DFT results

According to GGA-PBEsol, NbMo<sub>4</sub> in R-3m (keeping the VMo<sub>4</sub> lattice) (remark: without LO-TO splitting) has a top zone-centre optical mode of 279 cm-1. At the MS2 level, ZrTaPt in P4/nmm (remark: doubtful: it includes the strain energy of another functional's geometry) shows a formation energy from the elements of -0.5 eV/atom.